Simulation summary

According to r2SCAN, Ta4Ni (#69) has a volume per atom of 16.6 Å³ per atom.